{"formula": "GeMgNSb", "sg": "No. 156", "xc": "PBE", "formation energy from the elements [eV atom⁻¹]": -0.12}
{"formula": "monoclinic GaInO3", "sg": "No. 12", "case": "pressure: 2.5 GPa", "xc": "PBE", "calculated min. direct gap [eV]": 1.584, "experimental value": "GaInO3 (β-Ga2O3 type, C2/m) at ambient pressure: band gap 3.3 eV (approximate)"}